With DFT (PBEsol), we obtain for orthorhombic Cs3TaS2Se2 in Fmm2 ((001) in-plane biaxial strain of +2%, no out-of-plane cell relaxation) an energy relative to the unstrained cell of 3.599 meV/atom and a mean in-plane stress, positive in tension of 0.725 GPa.